Within r2SCAN, BaSc2S4O12 (space group P-1) (remark: doubtful) is found to have an average electron effective mass of 1.78 m_0. Within LDA, SnGe$_{4}$S$_{3}$Te$_{2}$ (space group R3m) ((0001)-plane biaxial strain: +2.4%, cell clamped out of plane) (remark: doubtful: it relaxed to a cell whose proportions differ from the given one's by over 8%) is found to have an average electron effective mass of 0.16 m_0. β-CuCNS (space group P6$_{3}$mc) (-2.4% [1-100] uniaxial strain, lateral dimensions fixed) was studied in PBEsol, where its average electron effective mass equals 0.75 m_0. C$_{16}$H$_{4}$F$_{6}$P$_{2}$O$_{2}$ (space group P-1) was studied in r²SCAN+D3(BJ), where its average electron effective mass equals 3.30 m_0. Within HSE06, Ga$_{4}$AlPN$_{6}$ (space group R3) (fixed Ga$_{4}$AlBN$_{6}$ cell) is found to have an average electron effective mass of 0.78 m_0. LiH$_{4}$PCO$_{3}$ (space group P2$_{1}$/c) (under uniaxial strain of +2.4% in the [010] direction) was studied in HSE06+D3(BJ), where its average electron effective mass equals 0.63 m_0. Within r²SCAN+rVV10, W$_{3}$S$_{2}$Se$_{2}$Te$_{2}$ (space group P3m1) (under 1 GPa pressure) is found to have an average electron effective mass of 0.56 m_0. Within PBEsol, AgYF$_{4}$ (space group P4/mmm) (fixed AgSbF$_{4}$ cell) is found to have an average electron effective mass of 0.55 m_0. HfZr$_{2}$S$_{5}$Te (space group P1) (-1% (001) biaxial strain) was studied in r²SCAN+D3(BJ) (remark: doubtful), where its average electron effective mass equals 0.57 m_0. Within vdW-DF-C09, Mg$_{8}$SSe$_{7}$ (space group P3m1) ((0001)-plane biaxial strain: -4.5%, cell clamped out of plane) is found to have an average electron effective mass of 0.21 m_0. Within HSE06+D3, C$_{6}$Al$_{2}$Cl$_{10}$N$_{2}$S$_{4}$ (space group P-1) (under 1 GPa pressure) is found to have an average electron effective mass of 2.28 m_0. monoclinic benzene (C$_{6}$H$_{6}$) was studied in GLLB-SC, where its average electron effective mass equals 1.88 m_0.